First-principles data

| compound | space group | method | remark | density of states within about 0.2 eV of the Fermi energy [states/eV per atom] |
|---|---|---|---|---|
| Ag2CuAu2 | I4mm | r2SCAN | doubtful | 0.247 |